Computed values

Compound & Symmetry & Case & Method & E$_f$ [eV] \\
\hline
Ti2MnTe6 & P-3m1 & neutral Te vacancy (site 1 of 3), 36-atom cell, from the pure elements & r2SCAN+rVV10 & 0.97 \\